DFT results

compound & symmetry & system & theory & remark & energy of adsorption per hydrogen atom from 1/2 H$_2$, negative when bound, neglecting zero-point vibrations [eV] \\
\hline
CuAl$_2$ & I4/mcm & self-supporting film (orientation (110), thickness 3.11 nm), 29 atomic layers, both faces Al-terminated and cut 1.35 Å above the next Al layer, with 4.9 H atoms/nm² adsorbed in an ordered layer on the top face & RPBE on rescaled r2SCAN geometries & not checked against measurements & -0.21 \\